Calculated properties

Formula, Space group, System, Theory, Result
GaAlN2, R3m, +2% biaxial strain in the (10-10) plane, DFT-PBEsol, calculated smallest direct gap 2.172 eV
Cr₂Rh, Fd-3m, -, SevenNet-l3i5 (machine-learned potential), G_H 81.68 GPa; modulus of elasticity (Hill average) 219.7 GPa; elastic stiffness constant C11 330.7 GPa; elastic stiffness constant C12 189.2 GPa; elastic stiffness constant C44 89.89 GPa; ν_VRH 0.345
Sr2Au2Zn3Si3, C2, -, optPBE-vdW, calculated energy band gap 0.00 eV
In₂AlNSb₂, P3m1, 4 GPa, DFT-PBEsol, (ρλ)_c 83.21 10⁻¹⁶ Ω m²